{"formula": "BN", "sg": "Fmm2", "case": "+1.5% shear strain between [100] and [010]", "xc": "rev-vdW-DF2", "harmonic average of the effective mass of holes over crystal directions [m0]": 0.927, "elastic strain energy [meV atom⁻¹]": 0.073, "shear stress [GPa]": 0.172}
{"formula": "AgYSe2", "sg": "C2/m", "case": "+3% biaxial (100) strain at constant perpendicular cell length", "xc": "PBEsol", "harmonic average of the effective mass of holes over crystal directions [m0]": 0.353, "elastic strain energy [meV atom⁻¹]": 13.70, "direction-averaged in-plane stress σip (positive for tension) [GPa]": 2.994}
{"formula": "C5H5FBrN", "sg": "P21/m", "case": "at 6 GPa", "xc": "r²SCAN+D3(BJ)", "harmonic average of the effective mass of holes over crystal directions [m0]": 1.706}
{"formula": "CuNCO", "sg": "Cm", "case": "+3.6% uniaxial strain along [010], other dimensions held", "xc": "PBEsol", "remark": "doubtful", "harmonic average of the effective mass of holes over crystal directions [m0]": 2.663}
{"formula": "SbAsTe3", "sg": "P21/m", "xc": "optB88-vdW", "harmonic average of the effective mass of holes over crystal directions [m0]": 0.510}
{"formula": "Mg8Cd2Se3STe6", "sg": "Pm", "xc": "r2SCAN", "harmonic average of the effective mass of holes over crystal directions [m0]": 0.400}
{"formula": "Zn5MgSe6", "sg": "P-62m", "xc": "GLLB-SC", "harmonic average of the effective mass of holes over crystal directions [m0]": 0.258}
{"formula": "TaNbN2", "sg": "Imm2", "case": "-1% biaxial strain in the (001) plane", "xc": "SCAN", "remark": "doubtful", "harmonic average of the effective mass of holes over crystal directions [m0]": 0.169}
{"formula": "GaLiC4N4", "sg": "P-43m", "xc": "r2SCAN", "harmonic average of the effective mass of holes over crystal directions [m0]": 3.227}
{"formula": "C5N4", "sg": "R3c", "case": "+1% biaxial strain in the (11-20) plane", "xc": "PBEsol+D3(BJ)", "remark": "doubtful", "harmonic average of the effective mass of holes over crystal directions [m0]": 3.426}
{"formula": "Li2Ta2SeTe3", "sg": "P3m1", "case": "at 4 GPa", "xc": "r2SCAN", "harmonic average of the effective mass of holes over crystal directions [m0]": 0.689}
{"formula": "BaFBr", "sg": "P4/nmm", "case": "on the lattice of BaFCl", "xc": "WC", "harmonic average of the effective mass of holes over crystal directions [m0]": 0.976}
{"formula": "AgBaPO4", "sg": "P-421m", "xc": "LDA", "remark": "doubtful", "harmonic average of the effective mass of holes over crystal directions [m0]": 4.061}
{"formula": "Mg6SSe2Te3", "sg": "Pm", "xc": "r2SCAN", "harmonic average of the effective mass of holes over crystal directions [m0]": 0.699}
{"formula": "lonsdaleite silicon", "case": "+2.25% [0001]/[1-100] shear strain", "experiment": "unstrained Si (Fd-3m): hole mass = 0.5 m_e (density-of-states)", "xc": "PBEsol", "remark": "doubtful: the gap is so narrow that the bands may be inverted", "harmonic average of the effective mass of holes over crystal directions [m0]": 0.262}
{"formula": "Hg2MgS3", "sg": "Cm", "xc": "GLLB-SC", "harmonic average of the effective mass of holes over crystal directions [m0]": 0.339}